Formula & Case & Functional & Remark & Infrared intensity (per cell, field normal to the surface) [km/mol] \\
\hline
amorphous SiO₂ surface with 4.1 OH groups per nm² & band of the C-C stretch of CH3 bonded to C (mixed with the C-C stretch of CH2 bonded to C and Si; one mode per cell) at the reacting site after the step O-H* + Si(nPr)(OMe)3 → O-Si(nPr)(OMe)2* + MeOH, slab model with a cell area of 1.5 nm² & PBEsol & not checked against measurements; one small patch, and a learned potential made the glass; another conformer than in r2SCAN+rVV10; the product may have lower forms & 1.2 \\